DFT results

[SevenNet-l3i5+D3(BJ) (machine-learned potential)] Bi4Sn3GeO14 [R-3m]: shear modulus (Hill average) = 67.74 GPa, Young's modulus (Hill average) = 179.9 GPa, highest zone-centre vibration of the computed cell = 695.4 cm⁻¹, Poisson's ratio (Hill average) = 0.328, longitudinal speed of sound in a polycrystal = 5.621 km/s, transverse speed of sound in a polycrystal = 2.844 km/s
[PBEsol] NaFe4Sb12 [No. 204], neutral missing antimony atom (VSb), 34 atoms/cell: largest shift of a host atom = 0.321 Å